Computed values

r²SCAN run on O at the Σ5 (001) twist grain boundary in fcc Rh, most stable interstitial site, one solute atom per 0.72 nm² (remark: this method missed its lab check) finished: segregation energy from an interstitial site in bulk Rh (negative if bound) = -1.04 eV
r²SCAN run on O at the coincidence interface of Rh(111) with TiN(001), one solute atom per 1.00 nm², matched at 16:11 surface cells, rotated by 4.3°, TiN strained by 2.4% and -0.8% (remark: not checked against measurements; an idealized interface, with no sites tried inside the TiN) finished: segregation energy from an interstitial site in bulk Rh (negative if bound) (most stable site) = -2.04 eV
r2SCAN+rVV10 run on hydrogen at the coincidence interface joining Rh(111) to a graphene bilayer, one solute atom per 0.81 nm², matched at 13:16 surface cells, rotated by 13.9°, graphene strained by -1.6% and -1.6% (remark: not checked against measurements; an idealized interface, with no sites tried inside the graphene) finished: segregation energy from an interstitial site in bulk Rh (negative if bound) (most stable site) = -0.78 eV